First-principles data

Task: estimate the DFT (PBEsol) result for wurtzite beryllia (P6₃mc) (+3.6% biaxial strain in the (0001) plane, other dimensions held).
Answer: computed minimum vertical band gap 6.531 eV
In experiments on unstrained BeO (P63mc), the band gap is 10.4 eV.

Task: estimate the rev-vdW-DF2 result for h-boron nitride (-2% biaxial strain in the (0001) plane).
Answer: a 2.461 angstrom, length of lattice vector c 6.563 angstrom, calculated density 2.393 g/cm^3, average nearest-neighbor distance 1.421 angstrom, shortest B–neighbor distance in the first coordination shell 1.421 angstrom and longest B bond length in the first coordination shell 1.421 angstrom
As measured, unstrained BN (hexagonal, P63/mmc) has a = 2.5, c = 6.65 Å. As measured, unstrained BN (layered, graphite-like, P63/mmc) has a density of 2.25 g/cm³.

Task: estimate the PBE+D3(BJ) result for silver(I) iodide-IV (remark: doubtful).
Answer: average high-frequency dielectric constant 5.968
Experiment gives AgI (zinc blende, F-43m) an electronic permittivity of 4.72.

Q: What does mBJ give for Hf₃SiO₈ (P2/m)?
A: The computed minimum vertical band gap is 4.676 eV.